Simulation summary

Task: estimate the r2SCAN+rVV10 result for BSe (R-3m).
Answer: electron effective mass 0.35 electron masses

Q: What does DFT-r2SCAN give for TbEr2YN4 (P2/m)?
A: The electron effective mass is 0.20 electron masses.

Q: What does DFT-r2SCAN give for CeB12H12 (P31c)?
A: The electron effective mass is 4.90 electron masses.

Task: estimate the r2SCAN+rVV10 result for Sr2SnSbP (P21/m).
Answer: electron effective mass 0.21 electron masses

Task: estimate the r2SCAN+U result for KVO(PO4) (P212121).
Answer: electron effective mass 31.00 electron masses

Task: estimate the r2SCAN+rVV10 result for CsZnAlAs2 (Cmme).
Answer: electron effective mass 0.35 electron masses

Task: estimate the r2SCAN+U+rVV10 result for Ga2VBr8 (C2/m).
Answer: electron effective mass 0.55 electron masses

Q: What does r2SCAN+U give for K3MnO3 (P21/c)?
A: The electron effective mass is 2.60 electron masses.

Task: estimate the r2SCAN+rVV10 result for C12H8N4O (Fdd2).
Answer: electron effective mass 17.00 electron masses

Task: estimate the DFT-r2SCAN result for WO3 (Pnma).
Answer: electron effective mass 0.32 electron masses
Measurements on WO3 (P21/c) find an electron mass of 0.9 m_e (298 K, approximate value).

Task: estimate the r2SCAN+rVV10 result for BaPb5S6 (C2/m).
Answer: electron effective mass 0.25 electron masses

Task: estimate the r2SCAN+rVV10 result for C6H10NO5P (P-1).
Answer: electron effective mass 4.90 electron masses

Task: estimate the DFT-r2SCAN result for SrNb8O14 (Pbam).
Answer: electron effective mass 1.60 electron masses

Task: estimate the r2SCAN+rVV10 result for CsLiPm2S4 (Cmcm).
Answer: electron effective mass 0.58 electron masses

Task: estimate the DFT-r2SCAN result for Cs3Rh2H9 (P63/mmc).
Answer: electron effective mass 1.80 electron masses

Q: What does DFT-r2SCAN give for LaNb3O9 (C2)?
A: The electron effective mass is 0.76 electron masses.

Q: What does r2SCAN+rVV10 give for RbTlCdBr4 (P21/m)?
A: The electron effective mass is 1.10 electron masses.

Task: estimate the DFT-r2SCAN result for CaCuO(AsO4) (P212121).
Answer: electron effective mass 6.60 electron masses

Q: What does r2SCAN+rVV10 give for CsTlIn2Br8 (I-4)?
A: The electron effective mass is 1.10 electron masses.

Task: estimate the r2SCAN+rVV10 result for Sr2SnTe3 (Immm).
Answer: electron effective mass 0.16 electron masses

Q: What does DFT-r2SCAN give for CuScSnSeS2 (Cmcm)?
A: The electron effective mass is 0.56 electron masses.

Task: estimate the DFT-r2SCAN result for SrPtSeO6 (P312).
Answer: electron effective mass 2.10 electron masses

Q: What does r2SCAN+U give for Ca4Ti4O11 (Pm)?
A: The electron effective mass is 1.50 electron masses.

Q: What does r2SCAN+rVV10 give for Cs2K3CuAs2 (P63/mmc)?
A: The electron effective mass is 0.31 electron masses.